Simulation summary

Calculations on Cr3GaC2 [P63/mmc] with r2SCAN meta-GGA yield an interband ε2 (0.5 eV) of 66, an interband ε2 (0.75 eV) of 47, an interband ε2 (1 eV) of 30, an interband ε2 (1.25 eV) of 28, an interband ε2 (1.5 eV) of 21 and an interband ε2 (2 eV) of 16.
Calculations on La3Co2In3 [C2/m] with r2SCAN meta-GGA yield an interband ε2 (0.5 eV) of 57, an interband ε2 (0.75 eV) of 44, an interband ε2 (1 eV) of 35, an interband ε2 (1.25 eV) of 28, an interband ε2 (1.5 eV) of 22 and an interband ε2 (2 eV) of 22.
With r2SCAN meta-GGA, we obtain for SrAu2GaAl [P4/nmm] an interband ε2 (3 eV) of 6.8 and an interband ε2 (5 eV) of 5.5.
Calculations on Pd3Pt2Zn [Cmmm] with r2SCAN meta-GGA yield an interband ε2 (3 eV) of 10 and an interband ε2 (5 eV) of 4.6.
Calculations on Th2Cd3Sn3 [Pmmm] with r2SCAN meta-GGA yield an interband ε2 (3 eV) of 9.6 and an interband ε2 (5 eV) of 9.5.
Calculations on La2Rh2PtSi3 [Amm2] with r2SCAN meta-GGA yield an interband ε2 (3 eV) of 12 and an interband ε2 (5 eV) of 8.1.
With r2SCAN meta-GGA, we obtain for Pt4Cu3 [R3] an interband ε2 (3 eV) of 12 and an interband ε2 (5 eV) of 5.2.
Calculations on CaCo4Sn2Ge4 [I-42m] with r2SCAN meta-GGA yield an interband ε2 (3 eV) of 18 and an interband ε2 (5 eV) of 11.